Computed values

Q: What does r²SCAN give for a substitutional molybdenum impurity at the vanadium site in tetragonal Ta5VSn2 (space group P-4m2) (1 in every 4 substituted)?
A: The electronic DOS in a window of about ±0.4 eV centered on the Fermi energy is 0.962 states/eV per atom.

Task: estimate the DFT-LDA result for cubic Li3MnPt4Sn4 (space group P-43m) (remark: not the ground state).
Answer: electronic DOS in a window of about ±0.4 eV centered on the Fermi energy 0.558 states/eV per atom, spin polarization near the Fermi level -18.60 % and highest spin magnetic moment among all atomic sites 3.535 μ_B

Task: estimate the SevenNet-l3i5 (machine-learned potential) result for a substitutional selenium impurity at the fluorine site in cubic Cs3SO4F (space group P-43m) (1 in every 4 substituted).
Answer: substitutional energy 5.35 eV

Task: estimate the HSE result for Ga substituting for Si in Mg2Si (space group Pnma) (1 in 16).
Answer: substitutional energy 0.30 eV